Calculated properties

W4Os [I4/m] by time-dependent LDA → TDDFT principal electron energy-loss peak position 26.2 eV
TcRu2 [P6_3/mmc] by time-dependent r2SCAN → TDDFT principal electron energy-loss peak position 29.8 eV